rhombohedral BaTiO3 (space group R3m) by HSE06 -> calculated direct gap E_g,dir 4.334 eV; vs measured: BaTiO3 (P4mm): smallest direct gap = 3.05 eV (298 K, optical absorption)
CsBaBr₃ (cesium barium bromide) (space group I4/mcm) by HSE06 -> calculated direct gap E_g,dir 5.394 eV
BaSe2 (space group I4/mcm) by HSE06 -> calculated direct gap E_g,dir 2.375 eV
SbSeBr (space group P6₃mc) by HSE06+D3(BJ) -> calculated direct gap E_g,dir 1.279 eV